DFT results

CaCu3Ga2Ta2O12 in Pn-3 | DFT-r2SCAN | mean electron mass 11.00 m_e
KBr·H2O in Pmma | r2SCAN+rVV10 | mean electron mass 0.46 m_e